Computed values

formula  space group  system  theory  result
intermetallic MgRhIn(110) slab  F-43m  -  PBEsol  E_surf 1.07 J m⁻²
1T-RhTe2  P-3m1  -  r2SCAN+rVV10  bulk elastic modulus 59 GPa
cadmium zinc aluminum selenide Cd₃Zn₇Al₄Se₁₅  P1  -  r²SCAN  formation energy per atom -0.85 eV per atom
calcium magnesium vanadium oxide Ca₄Mg₅V₆O₂₄  I4₁22  (101) face  r²SCAN  E_surf 1.02 J m⁻²
Be2PoTe  Pna21  interstitial H  r2SCAN, against HSE06's band edges  donor CTL below the CB minimum 2.22 eV; acceptor level above the VBM 0.43 eV; depth of the defect's deepest level from the nearer band edge 0.43 eV; formation energy of interstitial H⁺ with the Fermi level at the valence band maximum 1.64 eV
CsFeTi2O6  Immm  -  r2SCAN+U  bulk elastic modulus 76 GPa
cadmium rhenium oxide CdRe₂O₈  Pa-3  carriers: electrons  HSE06  HSE06 minimum same-k energy spacing from the lowest conduction band to the next near the conduction band minimum (up to 5 eV) 0.00 eV
rubidium barium calcium hydride Rb₄BaCaH₈  Pmna  (100) face  r²SCAN  E_vac − E_VBM 4.18 eV